DFT results

1. single Cu adatom on the Mo_0.75Al_0.25 top layer of Mo(110): RPBE (remark: the same calculation in r2SCAN+rVV10 missed its lab check on metal adatoms; the added element's arrangement is assumed) adsorption energy referenced to the isolated gas-phase atom (negative if bound) -2.870 eV